Simulation summary

Crystal	Case	Theory	Remark	Stretched C-H bond length in the TS geometry (bond breaking) [Å]	Imaginary frequency of the transition state (magnitude, rigid slab) [1/cm]	net QTAIM charge on the adsorbate in the transition state [e]	ZPE correction to Ea,fwd [eV]
reaction Ru(C2H5)Cp(CO)2* → Ru(C2H4)Cp(CO)2* + H* on Ru(10-15) precovered with 1.8 (Cp) per nm²	in-plane cell area 1.69 nm²	rev-vdW-DF2	the barrier may be far too high, as the path may not begin at the reactant's lowest pose	1.40	690	-0.90	-0.16
reaction MoCp(CO)2(NO)* → Mo(cyclo[CCHCHCHCH])(CO)2(NO)* + H* on Mo(321) precovered with 10.8 O per nm²	in-plane cell area 1.67 nm²	rev-vdW-DF2	the barrier may be too high, as the path starts above the reactants' lowest state	1.56	984	-3.21	-0.19
cyclo[C(CH2CH3)CH2CH2CHCH]* → EtCpH* + H* on Rh(100)	EtCpH: 1-ethylcyclopentadiene	rev-vdW-DF2	-	1.40	584	-0.14	-0.13
the reaction Ir(CH2CHCH2)3* → Ir(CH2CHCH2)2(CH2CHCH)* + H* on Ir(111) precovered with 1.9 CH2CHCH2 per nm²	1.61 nm² cell	rev-vdW-DF2	-	1.45	560	-0.10	-0.07
cleavage of one H atom from adsorbed CH2 to form CH* and H* on the Sc/Si termination of ScSi(010) (axes chosen so that c < a < b)	-	rev-vdW-DF2	-	1.65	1075	-1.85	-0.14
reaction Me-amd* → CH3NC(CH2)NCH3* + H* on Al/Cu-terminated θ-CuAl2(101)	Me-amd: N,N'-dimethylacetamidinate	rev-vdW-DF2	-	1.74	921	-1.50	-0.22
loss of one H atom from adsorbed CH2NC(CH3)NCH to the Al/Ru-terminated RuAl(110) surface, leaving CHNC(CH3)NCH* and H*	-	rev-vdW-DF2	-	1.50	776	-1.34	-0.15
reaction Co(tmeda)Cl2* → Co(CH3N(CH3)CH2CHN(CH3)CH3)Cl2* + H* on Co/Si-terminated CoSi2(110)	tmeda: tetramethylethylenediamine	rev-vdW-DF2	a much lower path may exist; further bonds break past the saddle	1.45	550	-0.70	-0.21
NiSi(010) surface step CHCHCHCHCCHCH(ad) → CHCHCCHCHCHC(ad) + H(ad) (Ni/Si-terminated, cell edges b < a < c)	-	rev-vdW-DF2	-	1.56	1011	-2.88	-0.14